First-principles data

Formula, Space group, Case, Method, Formation energy [eV per atom], experiment
MnAsO4·H2O, "C2/c, monoclinic", -, r2SCAN+rVV10, -1.51, -
NaYNi4B4, "C2, monoclinic", -, r2SCAN, -0.35, -
kieserite (MgSO4·H2O), -, -, r2SCAN+rVV10, -1.84, formation enthalpy = -1601.2 kJ/mol for MgSO4(H2O)1 (298 K)
ZnCo2S4, "Fd-3m, cubic", -, PBE, -0.53, -
Ta7Ir6B7, "P-6, hexagonal", -, PBE, -0.66, -
TiWFe2B2, "P-62m, hexagonal", NSP calculation, r2SCAN, -0.41, -
U(OH)3Cl, "R3m, rhombohedral", -, r2SCAN+rVV10, -1.92, -
CeCo4B, P6/mmm, -, PBE, -0.31, -
Sr3Fe2O5, "Immm, orthorhombic", -, r2SCAN+rVV10, -2.45, -
FeGa2Se4, "P-42m, tetragonal", -, r2SCAN, -0.62, -
BaMgHgAs2, P3m1, no spin, r2SCAN+rVV10, -0.87, -
ilmenite-type LiAsO3, "R-3, rhombohedral", -, r2SCAN, -1.72, -